According to PBEsol, AlSb has an average κL at 300 K of 42.26 W/(m K) and a directionally averaged lattice thermal conductivity at 300 K without isotope scattering of 43.21 W/(m K). In the lab, AlSb (F-43m) shows a thermal conductivity of 60 W/(m K) (sphalerite, 300 K). According to HSE06, cubic Dy2CuAu [Fm-3m] has a density of states within about 0.2 eV of the Fermi energy of 2.936 states/eV per atom, a spin polarisation in the vicinity of the Fermi level of -86.42 %, a Hill shear modulus of 43.00 GPa, an aggregate Young's modulus Y (VRH) of 109.1 GPa, an elastic stiffness constant C11 of 137.0 GPa and an elastic stiffness constant C12 of 49.53 GPa.